Calculated properties

RuAsTe (space group P21/c) by G0W0 with spin-orbit coupling => calculated bandgap 1.3 eV
Sr2(CN2)Br2 (space group C2/m) by HSE06 => calculated bandgap 5.2 eV
Bi3SbS6 (space group P21/m) by HSE06 => calculated bandgap 1.5 eV
Ba₃Sr₄O₇ (space group Immm) by HSE06 => calculated bandgap 3.9 eV
colquiriite-type LiCaVF₆ by HSE06 => calculated bandgap 3.7 eV
BiSbTe3 (space group R3m) by HSE06 => calculated bandgap 0.6 eV
Ta₂SbO₆F (space group Imma) by r2SCAN => calculated bandgap 2.5 eV
Bi₄SnTe₇ (space group P-3m1) by r2SCAN+rVV10 (remark: without spin-orbit coupling) => calculated bandgap 0.7 eV
Ir₆Sn₅B₂ (space group P-62m) by r2SCAN => calculated bandgap 0.0 eV
KAlSi₃O₈ (space group P-1) by HSE06 => calculated bandgap 6.8 eV
tetragonal BaO₂ by HSE06 => calculated bandgap 3.8 eV
AgScSe₂ (space group P-3m1) by HSE06+D3 => calculated bandgap 1.3 eV
LuMg2Cr3S8 (space group R-3m) by HSE06 => calculated bandgap 2.6 eV
MgCd₂S₃ (space group Imm2) by HSE06 => calculated bandgap 2.8 eV
Mg₃NiO₄ (space group Pm-3m) by r2SCANh => calculated bandgap 4.5 eV
Fe₇Ga₃ (space group C2/m) by r2SCAN => calculated bandgap 0.0 eV